First-principles data

Compound; Symmetry; System; Functional; Result
CoFeNb₂Te₄; P3m1; -; r2SCAN; mean atomic volume 25.2 Å³ per atom
Sc₂ZrTaN₅; P1̄; -; r2SCAN; calculated Eg^dir 1.59 eV
Ca₂TiVN₄; P2₁/m; (001) surface; r2SCAN; E_surf 0.99 J m⁻²
Al2Mo4O9; P-3c1; -; HSE06; "largest atom-resolved magnetic moment 1.27 μ_B; saturation magnetization 0.00 T"
Mn₅Fe₂S₈; P2; -; r2SCAN; magnetic moment 0.33 μB/atom
NiTe; R-3m; -; r2SCAN+rVV10; calculated band gap Eg 0.00 eV
BaVAg6; P21/m; -; r2SCAN; mean atomic volume 21.2 Å³ per atom
Be₂₃Si₅N₂₂; Pm; -; r2SCAN; formation enthalpy -1.25 eV atom⁻¹